Computed values

- CuAu-type In$_{0.5}$Ga$_{0.5}$As, arsenic–indium divacancy ($\mathrm{Va_{As}}$–$\mathrm{Va_{In}}$), ordered model with indium and gallium on alternate (001) planes (actual alloy mostly disordered), defect charge 0: r²SCAN Bader charge of As (one atom 2.8 Å from the defect's centre) -0.53 e, Bader charge of As (mean over 2 atoms 3.0 Å from the defect's centre) -0.53 e, Bader charge of In (one atom 3.6 Å from the defect's centre) 0.67 e, Bader charge of Ga (mean over 2 atoms 3.7 Å from the defect's centre) 0.62 e, Bader charge of As (mean over 2 atoms 4.2 Å from the defect's centre) -0.68 e, Bader charge of Ga (one atom 4.2 Å from the defect's centre) 0.64 e
- reaction Al(CH3CH(CH2)CH3)2(CH3)* → Al(CH3CH(CH2)CH3)(CH3)* + CH3CH(CH2)CH3* on Al-terminated γ-TiAl(110): optB88-vdW//rev-vdW-DF2 (remark: the same calculation in rev-vdW-DF2 missed its lab check) activation barrier from the adsorbed reactant 0.12 eV, energy of the transition state relative to the gas-phase reactant -1.11 eV
- zinc-blende GaAs in F-43m, Cl on As's site, charge +1, spin 1/2, about C3v symmetry: DD-PBE0 on HSE06 geometries (remark: this charge is never the stable one) net spin on all the As atoms 0.32 electrons, net spin on all the Cl atoms 0.07 electrons, net spin on all the Ga atoms 0.61 electrons
- gas-phase dissociative electron attachment e⁻ + GaCl(OMe) → GaCl⁻ + OCH3: ωB97M-V//ωB97X-D3(BJ) (remark: not checked against measurements) thermochemical threshold energy at 0 K 1.18 eV
- gallium nitride, interstitial manganese diffusion, path: the lowest for long-range travel within one plane, charge +2: r²SCAN (remark: not checked against measurements) migration barrier 1.45 eV
- an extra Bi atom in hydrogenated amorphous silicon carbonitride (SiCN:H) with 39% H, Fermi level at mid-gap: HSE06 on r2SCAN geometries (remark: not checked against measurements; the glass is a bond-switching model) most stable charge state 0.00 e
- bare W(110), butanoic acid adsorbed, 1.13 nm² cell, gas at 10 Pa: transition-state theory on optB88-vdW//r2SCAN+rVV10 (remark: not checked against measurements; the adsorbed molecule has a nearly broken bond) log10 of the equilibrium fractional coverage by the intact molecule, ignoring reactions (250 °C) 0.0
- a-TiO$_{2}$ (4.1 OH/nm²), bis(ethylcyclopentadienyl)ruthenium adsorbed on a full inhibitor layer of (dimethylamino)trimethylsilane (bound by SiMe3(NMe2) + H* → SiC3H9* + C2H7N; 3.4 per nm²), less one molecule per cell,, 10 Pa gas pressure, 1.46 nm² cell: transition-state theory on r2SCAN+rVV10 (remark: not checked against measurements; one patch of a glass that a learned potential made; with estimated vibrations) log10 of the equilibrium fractional coverage by the intact molecule, ignoring reactions (250 °C) -6.0
- reaction Rh(Me-amd)* → Rh(CH3NC(CH2)NCH3)* + H* on Si-terminated MnP-type RhSi(011) (axes b < a < c), Me-amd: N,N'-dimethylacetamidinate: rev-vdW-DF2 (remark: this method missed its lab check) activation barrier from the adsorbed reactant 1.33 eV
- 6-atom molybdenum nucleus on the clean α-MoO$_{3}$(010) surface, most favorable adsorption geometry found, cluster unreacted with the surface: HSE06+D3(BJ)//r2SCAN+rVV10 (remark: the same calculation in r2SCAN+rVV10 missed its lab check; an atom lies within the surface; a larger cell may hold a lower, longer shape; the program warned about an electronic state) binding energy per atom against isolated adatoms (positive if bound) 0.02 eV, binding energy per atom against free atoms (positive if bound) 4.68 eV, energy to split into adsorbed clusters of 4 and 2 atoms -1.07 eV
- amorphous multicomponent oxide with In, Ga and Zn cations in a mole ratio of 2:3:1, In atom (neighbours O at 2.06, 2.10, 2.14, 2.33 and 2.54 Å; nearest metal Ga at 3.12 Å; 3.83 Å from the defect) at an O vacancy (charge +2; the missing O was bonded to 2 In, 1 Ga and 1 Zn; nearest metals Ga at 1.7 Å, Zn at 2.1 Å, In at 2.4 Å, In at 2.5 Å and In at 3.5 Å): r2SCAN ΔSCF (remark: not checked against measurements; a learned potential made the glass; includes a lasting rearrangement of the glass; without the cell's charged background, about 0.2 eV higher per unit of positive charge) core-level In 3d binding-energy shift (relative to its element's mean in the defect-free film) 0.89 eV
- IGZO in P2/m, monoclinic, zinc divacancy ($\mathrm{Va_{Zn}}$–$\mathrm{Va_{Zn}}$), cation-ordered structure, lowest-energy configuration for each charge state: r²SCAN (remark: the supercell may bias an open shell's anisotropy; not checked against measurements) slope of the formation energy with tensile biaxial strain in the (001) plane (charge -1, Fermi level at the valence band top) -172 meV/%, slope of the formation energy with tensile strain under uniaxial stress along [100] (charge -1, Fermi level at the valence band top) -51 meV/%